DFT results

According to r2SCAN meta-GGA, the V$_{O}^{0}$ defect in TiAs$_{2}$O$_{7}$ in C2/c has a vacancy-induced Δμ$_{tot}$ of 0.00 Bohr magnetons.
According to r2SCAN meta-GGA, the V$_{O}^{0}$ defect in Ca$_{2}$RuO$_{4}$ (calcium ruthenium oxide) in Pbca has a vacancy-induced Δμ$_{tot}$ of 0.00 Bohr magnetons.
According to r2SCAN meta-GGA, the V$_{Ta}^{0}$ defect in TaPd$_{2}$ intermetallic in I4/mmm has a vacancy-induced Δμ$_{tot}$ of 0.00 Bohr magnetons.
At the r2SCAN+rVV10 level, a neutral Hg vacancy in LiHg2InTe4 in I-4 shows a vacancy-induced Δμ$_{tot}$ of 0.00 Bohr magnetons.
According to r2SCAN meta-GGA, the V$_{Se}^{0}$ defect in K$_{3}$Sc$_{3}$Po$_{2}$Se$_{4}$ in C2/m has a vacancy-induced Δμ$_{tot}$ of 1.12 Bohr magnetons.
According to r2SCAN meta-GGA, a neutral N vacancy in Sc2AlN3 in C2/m has a vacancy-induced Δμ$_{tot}$ of 0.00 Bohr magnetons.
According to r2SCAN meta-GGA, the Vac$_{C}^{0}$ defect in TiVGaC (titanium vanadium gallium carbide) in Pnma has a vacancy-induced Δμ$_{tot}$ of 0.88 Bohr magnetons.
According to r2SCAN+rVV10, the V$_{S}^{0}$ defect in Ba$_{2}$FeS$_{4}$ (barium iron sulfide) in P-1 has a vacancy-induced Δμ$_{tot}$ of 0.00 Bohr magnetons.
According to r2SCAN meta-GGA, the V$_{Ni}^{0}$ defect in Ta$_{2}$Nb$_{2}$Ni$_{2}$Pt$_{3}$ intermetallic in Cmmm has a vacancy-induced Δμ$_{tot}$ of 0.00 Bohr magnetons.
At the r2SCAN meta-GGA level, the V$_{Co}^{0}$ defect in TiMn$_{2}$Co$_{4}$Sb$_{3}$ (titanium manganese cobalt antimonide) in P4$_{2}$/nmc shows a vacancy-induced Δμ$_{tot}$ of -0.21 Bohr magnetons.
At the r2SCAN meta-GGA level, the V$_{Nb}^{0}$ defect in HfTa$_{2}$Nb$_{2}$W$_{12}$Os$_{2}$ in Cmmm shows a vacancy-induced Δμ$_{tot}$ of 0.00 Bohr magnetons.
At the r2SCAN meta-GGA level, a neutral O vacancy in Hg4Ir4O13 in F-43m shows a vacancy-induced Δμ$_{tot}$ of 0.04 Bohr magnetons.